## HfZrN in Pmn2_1, No. 31
DFT-r2SCAN results
formation energy from the elements: -1.38 eV atom⁻¹

## CuNbS2 in P6_3mc, No. 186
DFT-r2SCAN results
formation energy from the elements: -0.98 eV atom⁻¹